Calculated properties

ZrTa2PdZn2 in I4mm; DFT (r2SCAN) (remark: doubtful: the cell and its end members may not have kept one structure); energy of mixing from Zr3PdZn2 and Ta3PdZn2 in the P4/mmm structure 23.68 meV/atom